Simulation summary

| Compound | Case | Theory | Remark | Energy change from the stoichiometric interface (relative to N2 at 0 K, uncorrected) [eV per N removed] |
|---|---|---|---|---|
| shorted MIM capacitor with a wurtzite Al$_{0.67}$Sc$_{0.33}$N(0001) dielectric and Al(111) electrodes | 8 cation planes thick, ordered alloy with zigzag chains of the rarer cation, fcc Al strained to fit the film, abrupt single-domain model, with 1/3 N removed for each outermost cation at its top interface, polarized away from the top interface | PBEsol with a finer k-mesh on r2SCAN+rVV10 geometries | not checked against measurements; an electrode reconstructed in the reference capacitor; includes any change in the interface's reconstruction | 3.23 |
| a shorted capacitor of wurtzite Al0.67Sc0.33N (0001) between Pt(111) electrodes | 8 cation planes thick, ordered alloy with zigzag chains of the rarer cation, fcc Pt strained to fit the film, abrupt single-domain model, with 1/3 N removed for each outermost cation at its top interface, polarized toward the top interface | RPBE on r2SCAN+rVV10 geometries | not checked against measurements; includes any change in the interface's reconstruction | 1.68 |